compound & space group & system & method & energy relative to the unstrained structure [meV atom⁻¹] & average in-plane stress (tensile positive) [GPa] \\
\hline
Ag2PdO2 & Immm & -1% biaxial strain in the (010) plane & r²SCAN & 1.456 & -1.548 \\